Calculations on an O atom (bonded to 1 In, 1 Ga and 1 Zn at 1.91 to 2.05 Å) in amorphous InGaZnO4 quenched at 270 K/ps (no defects, quench #8) with LAK on r²SCAN geometries (remark: such values missed their lab check; a learned potential made the glass) yield an oxygen-17 quadrupolar coupling C_Q of 4.64 MHz.
Calculations on an O atom (bonded to 1 In and 3 Zn; 3.91 Å from the defect) at interstitial H (charge +1; as a hydroxyl; nearest metals Zn at 2.5 Å, Ga at 2.5 Å, In at 2.6 Å, Ga at 2.7 Å and In at 2.8 Å) in amorphous In-Ga-Zn oxide (In:Ga:Zn = 2:1:1) with r2SCAN (remark: such values missed their lab check; a learned potential made the glass; the sign means little, as η is near 1) yield an oxygen-17 quadrupolar coupling C_Q of 2.64 MHz and an electric-field-gradient (EFG) asymmetry η of 0.94.
Calculations on an O atom (bonded to 2 In and 1 Ga at 1.85 to 2.21 Å) in amorphous InGaZnO_x (In/Ga/Zn molar ratio 3/2/1) (no defects, quench #2) with LAK on r²SCAN geometries (remark: such values missed their lab check; a learned potential made the glass) yield an oxygen-17 quadrupolar coupling C_Q of 3.88 MHz.
With LAK on r²SCAN geometries, we obtain for an O atom (bonded to 1 In and 2 Ga; to 1 In and 3 Ga without the defect; 3.13 Å from the defect) at interstitial H (charge +1; as a hydroxyl; nearest metals In at 2.7 Å, Ga at 2.9 Å, In at 2.9 Å, Ga at 3.2 Å and Ga at 3.3 Å) in amorphous In-Ga-Zn oxide (In:Ga:Zn = 1:2:1) (remark: such values missed their lab check; a learned potential made the glass; includes a lasting rearrangement of the glass) an oxygen-17 quadrupolar coupling C_Q of 4.90 MHz.